DFT results

DFT-LDA gives Ba2O3Sr [C2/m] (ordered, space group C2) (remark: doubtful) a hole mass (harmonic mean over directions) of 0.957 m_e.
WC predicts that GaIn2N6Sc3 [Pm] has a hole mass (harmonic mean over directions) of 0.470 m_e.
GGA-PBEsol predicts that cotunnite HfO2 [Pnma] (-1.5% biaxial strain in the (001) plane) has a hole mass (harmonic mean over directions) of 0.973 m_e, an energy relative to the unstrained cell of 6.819 meV/atom and a mean in-plane stress, positive in tension of -7.437 GPa.
GGA-PBEsol gives NaC2N3 [Pnma] (remark: doubtful) a hole mass (harmonic mean over directions) of 4.468 m_e.
r²SCAN+SOC gives cubic KO3Ta (remark: doubtful) a hole mass (harmonic mean over directions) of 1.474 m_e.
GGA-PBEsol gives CaCs2S4Zn2 [C2/m] (+2% strain applied along the [010] axis) a hole mass (harmonic mean over directions) of 0.829 m_e, an energy relative to the unstrained cell of 1.852 meV/atom and a uniaxial stress, positive in tension of 1.144 GPa.
DFT-LDA predicts that Br6HgSbTl [P312] has a hole mass (harmonic mean over directions) of 3.157 m_e.
DFT-LDA gives AuF6GaNa2 [C2/m] (remark: doubtful) a hole mass (harmonic mean over directions) of 3.930 m_e.
rSCAN gives Bi2O6Pb [P-31m] a hole mass (harmonic mean over directions) of 0.634 m_e.
r²SCAN+D3(BJ) gives As5BiSe6Te3 [P3m1] a hole mass (harmonic mean over directions) of 0.337 m_e.
r²SCAN+D3(BJ) predicts that CI2Se4 [Pna21] (at 2 GPa) has a hole mass (harmonic mean over directions) of 1.623 m_e.
MS-B86bl gives LaHBrI [P-3m1] a hole mass (harmonic mean over directions) of 1.922 m_e.
r²SCAN+rVV10+SOC gives F2H18N2PdSn6 [C2/m] (remark: doubtful) a hole mass (harmonic mean over directions) of 5.691 m_e.
TASK gives C4H11NO2Te [Pmn21] a hole mass (harmonic mean over directions) of 1.673 m_e.
r²SCAN+SOC gives CdLi2STe [P3m1] ((0001) biaxial strain, ε∥ = +4.5%, ε⊥ = 0) a hole mass (harmonic mean over directions) of 0.325 m_e.
WC gives B2CrGaO6 [R-3] (+2.25% strain applied along the [0001] axis) (remark: doubtful) a hole mass (harmonic mean over directions) of 4.141 m_e.
LAK gives Mg6Te5Se [C2/m] (-2.4% uniaxial strain along [010]) a hole mass (harmonic mean over directions) of 0.390 m_e, an energy relative to the unstrained cell of 4.111 meV/atom and a uniaxial stress, positive in tension of -2.156 GPa.
r²SCAN-L gives Cu2SO3 [P21/c] (remark: doubtful) a hole mass (harmonic mean over directions) of 4.297 m_e.
WC predicts that Al2SnTe [I-42d] has a hole mass (harmonic mean over directions) of 0.174 m_e.
r²SCAN gives B2GeMgO6 [R-3] a hole mass (harmonic mean over directions) of 1.444 m_e.
TASK predicts that FHLa2S2 [P-6m2] (using the La2Se2HF cell parameters) has a hole mass (harmonic mean over directions) of 1.175 m_e.
GGA-PBEsol predicts that AsKMgO4 [I-4] (remark: doubtful) has a hole mass (harmonic mean over directions) of 6.107 m_e.
HSE predicts that Hf2InO7Y [Imma] (remark: doubtful) has a hole mass (harmonic mean over directions) of 1.188 m_e.
rVV10 gives C3H4I2O2 [P21/c] (at p = 1 GPa) a hole mass (harmonic mean over directions) of 1.665 m_e.